Task: estimate the GGA-PBE result for the (110) ordered Zr0.5Ti0.5Si2 surface (F222, no. 22) (4.3 Å film) (remark: doubtful).
Answer: electron work function 3.65 eV

Q: What does PBE+U give for K2NiO2 (I4/mmm, no. 139) (under -1% of biaxial strain in the (001) plane)?
A: The largest local spin magnetic moment μ_spin is 1.397 μB.

Task: estimate the GGA-PBEsol result for a (0001) film of TaGe2 (about 9 Å thick, with As for the outermost Ge).
Answer: electron work function 4.48 eV

Task: estimate the GGA-PBEsol result for the (11-20) TlAlPAs surface (P3m1, no. 156) (10.3 Å film).
Answer: ionization potential 4.99 eV

Q: What does SevenNet-l3i5 (machine-learned potential) give for a neutral As monovacancy (next to 4 Ga) in Ga2AlAs2Sb (Imm2, no. 44) (30-atom cell, from the pure elements)?
A: The E_f is 2.54 eV.

Q: What does GGA-PBEsol give for a (111) slab of rhodium metal (Rh) (8.9 Å film)?
A: The DOS within ~0.2 eV of EF is 1.626 states/eV per atom.

Q: What does GGA-PBE give for Si-site In (next to 4 Ni) in CoNi2Si6 (P-3m1, no. 164) (16.7% In)?
A: The DOS within ~0.4 eV of EF is 0.288 states/eV per atom.

Task: estimate the DFT-LDA result for B-site Zn in a sheet of boron nitride (BN) (under +1.6% of biaxial strain in its plane, 1 in 16).
Answer: calculated widest DOS gap near the Fermi level EF 3.890 eV and calculated energy gap between occupied and unoccupied states 0.000 eV

Q: What does Stillinger-Weber (force field) give for ordered CdS0.6Te0.4 (I-4m2, no. 119)?
A: The isotropic shear modulus μ (Hill approximation) is 28.06 GPa, the VRH-averaged elastic modulus E is 71.16 GPa, the elastic stiffness coefficient c11 is 84.43 GPa, the elastic stiffness coefficient c12 is 27.95 GPa, the elastic stiffness coefficient c13 is 37.76 GPa and the elastic stiffness coefficient c33 is 85.52 GPa.

Q: What does GGA-PBEsol give for Co2HfSi2 (I4/mmm, no. 139)?
A: The volume per atom is 13.1 Å³/atom.

Q: What does PET-MAD-S 1.6+D3(BJ) (machine-learned potential) give for neutral H in an interstitial position in ordered SnS1.5Se0.5 (P3m1, no. 156) (24-atom cell, from the pure elements)?
A: The E_f is 0.36 eV.

Q: What does RPBE give for a (001) slab of hessite (silver(I) telluride) (3.9 Å film)?
A: The ionization potential is 3.79 eV.